When AgCd3O4 in Pm-3m is calculated with r²SCAN, the incompressibility is 149 GPa. We ran r²SCAN on neutral Va_O in Al1 Ge1 K1 O4 in #4 and found that its change in net spin moment caused by a single vacancy is 0.00 μ_B. When scandium oxysulphide (Sc2O2S) in #194 is calculated with HSE06, the calculated minimum direct band gap is 3.78 eV. We ran r²SCAN on Ge2 Ru4 Y1 in #136 and found that its incompressibility is 197 GPa.